First-principles data

O in place of one Si atom 0.3 Å below the Si-terminated C49-TiSi2(021) surface, axes a < c < b, O relaxes off the site; RPBE on rescaled rev-vdW-DF2 geometries (remark: the same calculation in rev-vdW-DF2 missed its lab check on pure metals; the real surface would probably be partly covered by its own adatoms); O_Si defect formation energy with chemical potentials from gas-phase H2O minus H2 for O and the elemental solid for Si -0.54 eV; segregation energy relative to the equivalent site 5.1 Å below the surface (negative if this site is favored) -2.91 eV
amorphous In-Ga-Zn oxide (In:Ga:Zn = 1:1:4), Ga atom (neighbours O at 1.86, 1.86 and 1.87 Å; H at 1.53 Å; nearest metal Zn at 2.88 Å; 1.53 Å from the defect) at interstitial H (charge -1; as H on metal; nearest metals Ga at 1.5 Å, Ga at 2.3 Å, Zn at 2.5 Å, Zn at 3.0 Å and Ga at 3.1 Å); r2SCAN ΔSCF (remark: not checked against measurements; a learned potential made the glass; usually not the lowest form at this charge; without the cell's charged background, about 0.2 eV higher per unit of positive charge); Ga 2p XPS binding energy shift vs. the mean over Ga atoms in the defect-free film -0.35 eV
InAs (F-43m) with 6.25% of the As atoms replaced by Te (1.1×10²¹ cm⁻³), periodic dopant array, charge state q = 0, cell fixed to the undoped r2SCAN+rVV10 lattice, no SOC; r²SCAN (remark: the same calculation in HSE06 missed its lab check; the sampled k-points may miss some valleys); Fermi energy EF above the valence-band maximum (VBM) 1.610 eV; absorption-edge blueshift 1.602 eV; optical effective mass of electrons m*_opt 0.255 m_0; unscreened plasma frequency 2.45 eV
otherwise H-covered Si (001)-2×1 surface with −3.0% in-plane lattice strain, reaction Cl* + H* → HCl(g) (recombinative desorption) with one atom from each of two neighbouring top atoms that aren't dimerised (SiH-Cl and SiH-H), 2.22 nm² supercell; ωB97M-V//r2SCAN+rVV10 with a CCSD(T) cluster correction (remark: not checked against measurements); net reaction energy to the desorbed, separated products 0.85 eV; reaction energy to the adsorbed products, before desorption 0.71 eV; desorption energy of the volatile product 0.14 eV
gaseous Ni(CO)3(SMe2), name: tricarbonyl(dimethyl sulfide)nickel; ωB97M-V//ωB97X-D3(BJ); Ni 3d weight in the hole orbital created by vertical ionization 69 %; C 2p weight in the hole orbital created by vertical ionization 10 %; S 3p weight in the hole orbital created by vertical ionization 8 %; O 2p weight in the hole orbital created by vertical ionization 6 %; hole-orbital RMS radius (vertical ionisation) 1.4 Å
I⁻ + TiCl3 dissociation channel of isolated TiCl3I⁻; ωB97M-V//ωB97X-D3(BJ) (remark: not checked against measurements; unsure, as CCSD(T) disagrees); D(0 K) 2.35 eV
surface reaction OH(ads) → H(ads) + O(ads) on Ni(111); harmonic transition-state theory on r2SCAN+rVV10//rev-vdW-DF2 (remark: the same calculation in rev-vdW-DF2 missed its lab check on barriers); decadic logarithm of the forward rate coefficient in s⁻¹ at 200 °C 1.5; decadic logarithm of the forward rate coefficient in s⁻¹ at 300 °C 3.6; decadic logarithm of the forward rate coefficient in s⁻¹ at 400 °C 5.0; log10 of the reverse rate coefficient in s⁻¹ per surface site at 300 °C, for unit coverages of the reacting species 2.9
amorphous mixed oxide of indium, gallium and zinc in the atomic proportions 2:1:1, O atom (bonded to 4 In; 2.61 Å from the defect) at an O vacancy holding one H (charge -1; as H on metal; the missing O was bonded to 3 In and 1 Ga; nearest metals In at 1.8 Å, In at 2.4 Å, Ga at 2.6 Å, In at 3.5 Å and In at 3.6 Å); r²SCAN (remark: not checked against measurements; a learned potential made the glass; it may ionize in a larger cell; metals trap two of the electrons, and in HSE06 such forms are almost never as stable as charge +1; includes a lasting rearrangement of the glass; without the cell's charged background, about 0.2 eV higher per unit of positive charge; with the core hole its sign may differ); O 1s XPS binding energy shift (initial-state approximation) referenced to the mean of all O sites in the defect-free film 0.00 eV; initial-state chemical shift of the O 1s XPS binding energy from the same atom's defect-free value -0.40 eV
Pd2Si [P-62m], freestanding 0.55 nm (0001) film, 3-atomic-layer slab, Pd/Si-terminated on both sides with an as-cut spacing of 1.75 Å to the next Pd/Si layer, transport along [11-20] at 300 K; RPBE on rescaled r2SCAN geometries (remark: not checked against measurements); Sharvin conductance per unit width with EF shifted by -0.2 eV 2.70 G₀/nm; Sharvin conductance per unit width with EF shifted by -0.1 eV 3.50 G₀/nm; Sharvin conductance per unit width with EF shifted by +0.1 eV 6.68 G₀/nm; Sharvin conductance per unit width with EF shifted by +0.2 eV 6.48 G₀/nm
reaction SiF2(OH)(g) → SiF2(g) + OH(g); PBE0-D3(BJ)//ωB97X-D3(BJ) (remark: not checked against measurements); bond dissociation energy (BDE) at 0 K 3.45 eV
aqueous-phase [Zr(C2O4)(H2O)6]2+, dodecahedral, singlet, ligand bound by 2 carboxyl O; ligand, in any protonation state: oxalate; B3LYP-D4/C-PCM with no outer waters; max. harmonic vib. freq. 3816 cm-1
amorphous SiO2 with a surface OH density of 4.1 nm⁻², reaction O-H* + GaMe3 → O-GaMe2* + CH4 (first ligand exchange), cell area 1.45 nm²; RPBE//r2SCAN+rVV10 (remark: r2SCAN+rVV10 missed its lab check on barriers; one patch of a glass that a learned potential made); reaction barrier with respect to the adsorbed initial state 0.54 eV; barrier height measured from the separated reactants 0.60 eV; activation barrier for the reverse reaction, starting from the adsorbed products 1.74 eV; overall barrier height including desorption, max(Ej − Ei) over all states i and later states j 0.60 eV
a-MoO3 surface (4.1 OH nm⁻²) representing the native oxide of molybdenum, tetrakis(ethylmethylamido)hafnium adsorbed, surface cell area 1.46 nm²; transition-state theory on HSE06-D3(BJ)//r2SCAN+rVV10 (remark: not checked against measurements; an electron probably moves on adsorption; one patch of a glass that a learned potential made); Arrhenius Ea for molecular desorption at 250 °C 1.98 eV; log10 of the molecular desorption rate constant in s⁻¹ at 150 °C -4.7; log10 of the molecular desorption rate constant in s⁻¹ at 250 °C -0.2; log10 of the molecular desorption rate constant in s⁻¹ at 350 °C 2.8; log10 of the molecular desorption rate constant in s⁻¹ at 450 °C 5.0
bare α-Al2O3 (0001) substrate, Cl atom (bonded to Al of the surface) of reacted BCl3 (split into BCl2 (on Al and O) and Cl (on Al)), adsorption density 0.73 nm⁻²; PBEsol ΔSCF on r2SCAN+rVV10 geometries (remark: not checked against measurements; other products may be lower); Cl 2p3/2 binding energy minus that of Cl bonded to B in gaseous BCl3 -3.52 eV
F_i at the Σ9(221)[1-10] STGB in NiAl (CsCl type), 1.35 solute atoms/nm²; PBEsol + Landauer transport (remark: the same calculation in r2SCAN missed its lab check on pure metals' clean boundaries; a lower structure may exist; may not be converged); impurity-induced excess boundary resistance (resistance × area) 0.11 fΩ m²; AR 1.17 fΩ m²; mean electron reflection probability 55.5 %; Landauer–Büttiker conductance per unit area 0.4740 ×10¹⁵ S/m²
O-site Cl in amorphous In-Zn mixed oxide ([In]:[Zn] = 1:1), In–O bond distances of 2.08, 2.12 and 2.15 Å at this oxygen site before the defect is introduced; HSE06 (remark: a learned potential made the glass; not checked against measurements; one site in one model; may include the glass's own relaxation; includes a lasting rearrangement of the glass); (+1/-1) defect level below the bottom of the conduction band -0.57 eV
cubic rocksalt (B1) GaN with 4.17% erbium substitution on the cation sublattice, zero pressure, one Ga46Er2N48 SQS; r2SCAN+rVV10 (remark: the same calculation in HSE06 missed its lab check; 4f levels left out); calculated E_gap (counting any defect levels) 1.04 eV
HCO* → CH* + O* on the N-terminated ε-TaN(10-11) surface; r2SCAN+rVV10//rev-vdW-DF2 (remark: not checked against measurements); reaction energy relative to isolated adsorbed species, without coadsorbate interactions -1.52 eV
InN [P63mc], Fe on In's site at the I2 stacking fault on (0001), charge 0; PBEsol on r2SCAN geometries (remark: not checked against measurements); E_seg at the site nearest the fault plane, negative for binding 0.004 eV; minimum segregation energy among sites near the fault, negative if attractive -0.015 eV
P42/nmc-phase ZrO2 whose cation sites are 6.25% Gd and whose anion sites are 3.12% F, zero pressure, one Zr30Gd2O62F2 SQS; r2SCAN+rVV10 (remark: this method missed its lab check); mean static k value at fixed strain 44.9; lowest principal low-frequency permittivity at constant strain, electronic plus ionic 19.4; middle eigenvalue of the static dielectric tensor at fixed strain 56.0; maximum principal static dielectric constant, strain-clamped 59.3
titanium segregated at the Cu(111)∥Ru(0001) coincidence interface, substituting on the most compressed Cu site, one solute atom per 0.72 nm², matched at 13:12 surface cells, rotated by 16.1°, Ru strained by -2.7% and -2.7%; r²SCAN (remark: not checked against measurements; an idealized interface, with no sites tried inside the Ru); E_seg relative to a substitutional site in bulk Cu (negative if bound) -0.09 eV
monoclinic ZrO2 [P21/c], interstitial Zr, charge -1, spin 1/2, about C1 symmetry, nucleus: O with 5 Zr at 2.12 to 2.34 Å, 4.71 Å from the atom with the most spin; PBEsol on HSE06 geometries; isotropic ¹⁷O HFCC -14.4 MHz; anisotropic part b of the ¹⁷O hyperfine interaction (A∥ = a_iso + 2b) -0.72 MHz; quadrupolar coupling constant χ of oxygen-17 1.34 MHz; spin density integrated over the atom's Voronoi cell 0.007 electrons
AsH3 on amorphous InGaZnO4 with 6.9 OH/nm², intact molecule, surface coverage 0.86 nm^-2; RPBE-D3//r2SCAN+rVV10 (remark: not checked against measurements; one small patch, and a learned potential made the glass; the surface is metastable, as it has a lower form); adsorption energy E_ads (negative = exothermic) -0.40 eV
the reaction Co(iPr-dad)2(g) + SiH3CH3(g) → CoSi(s) + 2 CH3CH(CH3)NCCHNC(CH3)CH3(g) + 1/2 C2H4(g) + 4 H2(g), iPr-dad: 1,4-diisopropyl-1,4-diazabutadiene; r2SCAN+rVV10//rev-vdW-DF2 (remark: this method missed its lab check, putting depositions too far uphill); ΔEel for the reaction 4.17 eV; ΔrG at 200 °C, pi = 1 bar for every gas 0.32 eV; ΔrG at 300 °C, pi = 1 bar for every gas -0.34 eV; ΔrG at 400 °C, pi = 1 bar for every gas -1.01 eV